Simulation summary

Within DFT (LDA), antipolar orthorhombic (Pbca) Hf0.5Zr0.5O2 with Mg on 6.25% of the cation sites and compensating vacancies on 3.12% of the O sites (clamped to the polar phase's (001) plane at -2% biaxial strain, in its own lowest orientation, one quasi-random Hf15Zr15Mg2O62 cell) (remark: not checked against measurements) is found to have a calculated band gap (counting any defect levels) of 3.72 eV.
wz-AlN containing Mg and Hf at overall cation-site fractions of 25% and 25%, with the dopants filling consecutive (0001) cation layers in turn (unstrained Al24Mg12Hf12N48 supercell) was studied in HSE06 on r2SCAN+rVV10 geometries (remark: this method missed its lab check), where its calculated band gap (counting any defect levels) equals 3.06 eV.